First-principles data

| formula | case | functional | remark | ¹⁷O quadrupole coupling C_Q (eQV_zz/h) [MHz] | EFG asymmetry parameter η |
|---|---|---|---|---|---|
| low-density amorphous InGaZnO<sub>4</sub> (5.53 g/cm³) | O atom (bonded to 3 In and 1 Ga; 3.08 Å from the defect) at interstitial H (charge -1; as a hydroxyl; nearest metals Zn at 2.4 Å, Zn at 2.4 Å, Ga at 2.5 Å, In at 2.9 Å and Ga at 2.9 Å) | DFT (r2SCAN) | such values missed their lab check; a learned potential made the glass; metals trap two of the electrons, and in HSE06 such forms are almost never as stable as charge +1; includes a lasting rearrangement of the glass | -2.15 | 0.45 |